Calculated properties

Within DFT-r2SCAN, an O atom (bonded to 3 In and 1 Zn; 2.54 Å from the defect) at an O vacancy holding two H (charge 0; as one H on metal and a hydroxyl; the missing O was bonded to 3 In; nearest metals In at 2.0 Å, In at 2.1 Å, In at 2.3 Å, Zn at 3.0 Å and Zn at 3.2 Å) in amorphous InGaZnO4 (remark: such values missed their lab check; a learned potential made the glass; it may ionize in a larger cell; includes a lasting rearrangement of the glass) is found to have a quadrupole coupling C_Q of ¹⁷O of 1.88 MHz and a field-gradient asymmetry η of 0.84.

An O atom (bonded to 2 In, 1 Ga and 1 Zn at 1.94 to 2.21 Å) in amorphous oxide with a metal composition of In:Ga:Zn = 3:1:1 (defect-free, melt-quenched sample 2) was studied in r²SCAN with semicore states (remark: such values missed their lab check; a learned potential made the glass), where its quadrupole coupling C_Q of ¹⁷O equals 1.66 MHz.